Simulation summary

CH$_{2}$NH on the N/Ti-terminated (100) surface of TiN | RPBE//rev-vdW-DF2 (remark: the same calculation in rev-vdW-DF2 missed its lab check) | binding energy to the surface (negative if bound) -0.47 eV | ΔE$_{form}$ with CH$_{4}$, NH$_{3}$ and H$_{2}$ gases as the energy reference 1.98 eV
N$_{2}$(ads) on surface-fluorinated monoclinic-phase ZrO$_{2}$(-111) with 18.0 F per 100 Å², coverage 0.75 × 10¹⁴ cm⁻², molecular state | rev-vdW-DF2//r2SCAN+rVV10 (remark: not checked against measurements; the surface is metastable, as it has a lower form) | ΔE$_{ads}$ (negative means binding) -0.15 eV
BH$_{3}$ adsorbed on α-cristobalite SiO$_{2}$(101) with a mixed termination of 2.4 trimethylsiloxy and 2.4 OH nm⁻², coverage 0.61 × 10¹⁴ cm⁻², molecular state | rev-vdW-DF2//r2SCAN+rVV10 (remark: not checked against measurements; distant slab atoms move, so it may depend on the cell's size; one of several forms of this termination; counts from the monomer, though the vapour can be largely dimers; at best metastable, as a reacted form is lower in r2SCAN+rVV10) | ΔE$_{ads}$ (negative means binding) -0.78 eV
HfCl$_{4}$ on the (0001) face of β-Si$_{3}$N$_{4}$ carrying 6.0 Si–H and 6.0 NH per square nanometre, coverage 0.67 × 10¹⁴ cm⁻², molecular state | RPA+rSE@PBEsol//r2SCAN+rVV10 (remark: not checked against measurements) | ΔE$_{ads}$ (negative means binding) -0.68 eV
I2 adsorbed on the hydroxylated α-Al$_{2}$O$_{3}$ (0001) surface (15.3 bridging OH nm⁻²), coverage 0.73 × 10¹⁴ cm⁻², molecular state | RPBE-D3//r2SCAN+rVV10 (remark: not checked against measurements) | ΔE$_{ads}$ (negative means binding) -0.80 eV
SiCl4 adsorbed on Si-terminated PtSi(011) (axes b < a < c) precovered with 15.8 Si per nm², surface cell area 1.58 nm² | RPBE//rev-vdW-DF2 (remark: the same calculation in rev-vdW-DF2 missed its lab check on clean surfaces; the search may have missed a lower arrangement of the layer) | binding energy to the surface (negative if bound) 0.25 eV | ΔΔE_ads vs. clean surface (positive = weaker binding) 0.01 eV
HfCl4 adsorbed on Ge(111), with one Cl on each top Ge atom, coverage 0.80 per nm², intact | r2SCAN+rVV10 (remark: not checked against measurements) | ΔE$_{ads}$ (negative means binding) -0.33 eV
SiCl$_{4}$ adsorbed on hydroxylated monoclinic HfO$_{2}$(-111), with 2.3 terminal OH, 2.3 bridging OH and 2.3 H$_{2}$O per nm², coverage 0.76 × 10¹⁴ cm⁻², molecular state | ωB97M-V//r2SCAN+rVV10 (remark: not checked against measurements; at best metastable, as a reacted form is lower in r2SCAN+rVV10; a bond of the surface opens) | ΔE$_{ads}$ (negative means binding) -1.60 eV